Simulation summary

In the lab, unstrained Fe0.5Ni0.5 (alloy, Fm-3m) shows a saturation moment per atom of 1.56 μB (single crystal, 300 K, disordered, volume magnetization). With optB88-vdW, we obtain for L10 NiFe (P4/mmm) (+1.5% uniaxial strain along [100], other dimensions held) a magnetic moment of 1.62 Bohr magnetons per atom.